- bare Ru(0001), reaction [C4H11O3Si]* + HfCl4 → Cl* + [C4H11O3Si]HfCl3* at a full inhibitor layer of butyltrihydroxysilane (bound by Si(nBu)(OH)3 → SiC4H11O3* + ½ H2; 5.1 per nm²), less one molecule per cell,, 1.57 nm² cell: r2SCAN+rVV10 (remark: the reference layer relaxed to a lower form) Bader charge on the reacting Ru atom in the transition state 0.02 e, Bader charge on the reacting O atom in the transition state -1.57 e, Bader charge on the reacting Hf atom in the transition state 2.50 e, Bader charge on the reacting Cl atom in the transition state -0.64 e
- W (110), bare, H2 adsorbed on a full inhibitor layer of 1-hexyne (bound by BuCCH → C6H9* + ½ H2; 5.4 per nm²), 1.48 nm² periodic slab, gas held at 10 Pa: transition-state theory on r2SCAN+rVV10 (remark: this method missed its lab check on layers' densities and losses) log10 of the fractional coverage of physisorbed or chemisorbed intact molecules in equilibrium with the gas at 250 °C, not counting reactions -9.0